Computed values

With HSEsol, we obtain for ZnMgBa₂Ge₂ (#12) (remark: doubtful: it includes the strain energy of another functional's geometry) a formation energy referenced to the P63/mmc phases of BaZnGe and BaMgGe of 13.46 meV atom⁻¹.